{"compound": "W(110) (clean surface)", "system": "bis(cyclopentadienyl)dimethylhafnium adsorbed on a full inhibitor layer of aniline (bound by aniline → C6H6N* + ½ H2; 2.0 per nm²), less one molecule per cell,, cell footprint 1.48 nm², gas pressure set to 10 Pa", "method": "transition-state theory on r2SCAN+rVV10", "remark": "not checked against measurements; with estimated vibrations", "log10 θ_eq of the intact molecule at 250 °C, neglecting reactions": 0.0}